formula, space group, theory, remark, result
alpha-UO3, "P-3m1, trigonal", hybrid DFT (HSE06), doubtful, relative energy E_rel (reference: P212121 structure) 150.8 meV atom⁻¹
rhombohedral AuLi3Cl4, "R3m, rhombohedral", hybrid DFT (HSE06), -, formation energy from the elements -1.44 eV atom⁻¹